Simulation summary

amorphous In-Ga oxide (In:Ga = 1:1), O atom (bonded to 2 In and 1 Ga; 3.13 Å from the defect) at an O vacancy (charge 0; the missing O was bonded to 3 In and 1 Ga; nearest metals In at 1.6 Å, In at 2.0 Å, Ga at 2.4 Å, In at 2.4 Å and In at 3.7 Å) by HSE06 on r2SCAN geometries (remark: such values missed their lab check; a learned potential made the glass) → nuclear quadrupole coupling constant C_Q of ¹⁷O 4.93 MHz
amorphous Ga-Zn mixed oxide with a molar Ga-to-Zn ratio of 2:1, O atom (bonded to 1 Ga and 2 Zn; 2.80 Å from the defect) at an O vacancy (charge 0; the missing O was bonded to 2 Ga and 1 Zn; nearest metals Zn at 1.5 Å, Ga at 1.6 Å, Ga at 1.8 Å, Ga at 3.1 Å and Ga at 3.3 Å) by r²SCAN (remark: such values missed their lab check; a learned potential made the glass) → nuclear quadrupole coupling constant C_Q of ¹⁷O 5.22 MHz, electric-field-gradient (EFG) asymmetry η 0.85
In-Ga-Zn oxide (amorphous, 10:1:1 metal atomic ratio), O atom (bonded to 3 In and 1 Zn at 2.03 to 2.28 Å), defect-free, melt-quenched sample 5 by r2SCAN with semicore states (remark: such values missed their lab check; a learned potential made the glass) → nuclear quadrupole coupling constant C_Q of ¹⁷O -3.06 MHz
amorphous In-Ga mixed oxide with a molar In-to-Ga ratio of 1:2, O atom (bonded to 1 In and 2 Ga; 2.95 Å from the defect) at an O vacancy holding one H (charge -1; as H on metal; the missing O was bonded to 3 Ga; nearest metals Ga at 2.0 Å, Ga at 2.0 Å, Ga at 2.6 Å, In at 3.2 Å and Ga at 3.3 Å) by LAK on r2SCAN geometries (remark: such values missed their lab check; a learned potential made the glass; metals trap two of the electrons, and in HSE06 such forms are almost never as stable as charge +1) → nuclear quadrupole coupling constant C_Q of ¹⁷O 5.24 MHz
In-Ga-Zn oxide (amorphous, 2:3:1 metal atomic ratio), O atom (bonded to 1 In, 1 Ga and 1 Zn; 2.59 Å from the defect) at an O vacancy (charge 0; the missing O was bonded to 2 In and 2 Ga; nearest metals Ga at 1.6 Å, In at 2.0 Å, In at 2.2 Å, Ga at 2.2 Å and Zn at 3.5 Å) by LAK on r2SCAN geometries (remark: such values missed their lab check; a learned potential made the glass) → nuclear quadrupole coupling constant C_Q of ¹⁷O 2.36 MHz
amorphous In-Ga-Zn oxide (In:Ga:Zn = 1:4:1), O atom (bonded to 3 Ga at 1.84 to 1.95 Å), defect-free, quenched sample 3 by r2SCAN with semicore states (remark: such values missed their lab check; a learned potential made the glass) → nuclear quadrupole coupling constant C_Q of ¹⁷O 4.56 MHz
amorphous Ga-Zn mixed oxide with a molar Ga-to-Zn ratio of 1:5, O atom (bonded to 1 Ga and 3 Zn at 2.03 to 2.12 Å), defect-free, melt-quenched sample 6 by r2SCAN with semicore states (remark: such values missed their lab check; a learned potential made the glass) → nuclear quadrupole coupling constant C_Q of ¹⁷O 3.10 MHz
a-Ga2O3, O atom (bonded to 3 Ga; 3.73 Å from the defect) at interstitial H (charge -1; as a hydroxyl; nearest metals Ga at 2.5 Å, Ga at 2.5 Å, Ga at 2.7 Å, Ga at 2.9 Å and Ga at 3.1 Å) by r²SCAN (remark: such values missed their lab check; a learned potential made the glass; metals trap two of the electrons; the sign means little, as η is near 1) → nuclear quadrupole coupling constant C_Q of ¹⁷O 4.66 MHz, electric-field-gradient (EFG) asymmetry η 0.93
amorphous Ga-Zn mixed oxide with a molar Ga-to-Zn ratio of 1:1, O atom (bonded to 2 Ga and 1 Zn at 1.83 to 1.97 Å), defect-free, melt-quenched sample 5 by LAK on r2SCAN geometries (remark: such values missed their lab check; a learned potential made the glass) → nuclear quadrupole coupling constant C_Q of ¹⁷O 4.88 MHz
In-Ga-Zn oxide (amorphous, 5:1:6 metal atomic ratio), O atom (bonded to 1 In and 2 Zn; 2.90 Å from the defect) at an O vacancy with one H 2.4 Å away (charge -1; as H on metal; the missing O was bonded to 1 In and 2 Zn; the metals nearest to the vacant site are Zn at 1.5 Å, Zn at 1.6 Å, In at 2.4 Å, Zn at 2.8 Å and Zn at 2.9 Å) by LAK on r2SCAN geometries (remark: such values missed their lab check; a learned potential made the glass; it may ionize in a larger cell; metals trap two of the electrons, and in HSE06 such forms are almost never as stable as charge +1) → nuclear quadrupole coupling constant C_Q of ¹⁷O 3.70 MHz
amorphous In-Ga mixed oxide with a molar In-to-Ga ratio of 2:1, O atom (bonded to 1 In and 2 Ga; 2.76 Å from the defect) at an O vacancy holding one H (charge -1; as H on metal; the missing O was bonded to 1 In and 2 Ga; nearest metals In at 1.7 Å, Ga at 1.9 Å, Ga at 2.4 Å, In at 3.2 Å and Ga at 3.4 Å) by HSE06 on r2SCAN geometries (remark: such values missed their lab check; a learned potential made the glass; it may ionize in a larger cell; metals trap two of the electrons, and in HSE06 such forms are almost never as stable as charge +1) → nuclear quadrupole coupling constant C_Q of ¹⁷O 5.56 MHz
In-Ga-Zn oxide (amorphous, 1:2:1 metal atomic ratio), O atom (bonded to 1 In and 2 Ga; 3.45 Å from the defect) at an O vacancy holding one H (charge +1; as H on metal; the missing O was bonded to 1 In, 1 Ga and 1 Zn; nearest metals Zn at 2.0 Å, Ga at 2.0 Å, In at 2.9 Å, Ga at 3.1 Å and Ga at 3.2 Å) by LAK on r2SCAN geometries (remark: such values missed their lab check; a learned potential made the glass) → nuclear quadrupole coupling constant C_Q of ¹⁷O 4.76 MHz